6H-SiC (P6₃mc, no. 186), +2% biaxial strain parallel to (0001), zero out-of-plane strain; Tersoff (force field); energy relative to the unstrained cell: 14.88 meV/atom; mean in-plane stress, positive in tension: 11.31 GPa
InGaP2 (P-4m2), on the lattice of InGaAs2; LDA; calculated smallest direct gap: 0.239 eV; vs experiment: unstrained Ga0.5In0.5P (alloy, F-43m): band gap = 1.9 eV (298 K, direct, disordered, lattice-matched to GaAs, spectroscopic ellipsometry)
Ba₂CaSn₃O₉ (Amm2, no. 38); rigid-ion Morse (force field) (remark: doubtful; without LO-TO splitting); top optical phonon: 786 cm-1
W2MoS5Se, sheet, +1% uniaxial strain along a shortest lattice vector, other dimensions held; GGA-PBEsol; energy relative to the unstrained cell: 1.213 meV/atom; uniaxial stress, positive in tension: 1.403 N/m